| compound | symmetry | functional | B0 [GPa] |
|---|---|---|---|
| Ta6PdPt | Pm-3 | MACE-MPA-0 (machine-learned potential) | 258 |
| Al4PAs2Sb | I-42m | MACE-MPA-0 (machine-learned potential) | 77 |
| Al2Ru3Ta | P4/mmm | PBEsol | 237 |
| TiPdNiAu | I-4m2 | PET-OMat-S (machine-learned potential) | 173 |